First-principles data

WGe2 (space group P6222) by PET-OMAD-S (machine-learned potential) -> elastic modulus C$_{44}$ 108.8 GPa, Voigt-Reuss-Hill Poisson ratio ν$_{VRH}$ 0.255, polycrystalline longitudinal sound velocity 5.223 km/s, isotropic aggregate V$_{S}$ 2.994 km/s, Debye temperature derived from elastic moduli 402.5 K